DFT results

A freestanding sheet of ordered HfS1.5Se0.5 (Pm) (1L) was studied in GW (G₀W₀@r2SCAN), where its computed energy band gap equals 2.43 eV.
Sc2C3N6 (C2/m) was studied in HSE06, where its computed energy band gap equals 2.85 eV.